Computed values

The Hf interstitial (Hf_i) in c-Si (charge +1, spin 3/2, about Td symmetry, nucleus: Si with 4 Si at 2.32 to 2.46 Å and 1 Hf at 2.52 Å, 2.52 Å from the atom with the most spin, mean of 4 alike) was studied in hybrid DFT (HSE06) (remark: the isotropic part lacks core polarization), where its isotropic ²⁹Si hyperfine coupling a equals -6.93 MHz and its axial ²⁹Si hyperfine coupling b (A∥ = a + 2b) equals -0.94 MHz. The N–As complex (N_C–As_Si) in 4H-CSi (4H polytype, charge +1, spin 1/2, on the hexagonal site of C and the quasi-cubic site of Si, about Cs symmetry, nucleus: Si with 4 C at 1.88 Å, 3.03 Å from the atom with the most spin) was studied in DD-PBE0 on HSE06 geometries (remark: the isotropic part lacks core polarization), where its isotropic ²⁹Si hyperfine coupling a equals -18.0 MHz and its axial ²⁹Si hyperfine coupling b (A∥ = a + 2b) equals -1.84 MHz. Within r²SCAN on HSE06 geometries, a Ti-for-Si substitution (Ti_Si) in beta-N4Si3 (charge -1, spin 1/2, about Cs symmetry, nucleus: Si with 4 N at 1.67 to 1.74 Å, 2.99 Å from the atom with the most spin, mean of 2 alike) (remark: the isotropic part lacks core polarization) is found to have an isotropic ²⁹Si hyperfine coupling a of -42.4 MHz and an axial ²⁹Si hyperfine coupling b (A∥ = a + 2b) of -2.01 MHz. C on Si's site next to interstitial O in α-quartz SiO2 [P3221] (charge +1, spin 1/2, about C1 symmetry, nucleus: Si with 4 O at 1.61 Å, 3.2 Å from the atom with the most spin) was studied in hybrid DFT (HSE06) (remark: the isotropic part lacks core polarization), where its isotropic ²⁹Si hyperfine coupling a equals 0.36 MHz and its axial ²⁹Si hyperfine coupling b (A∥ = a + 2b) equals -0.36 MHz.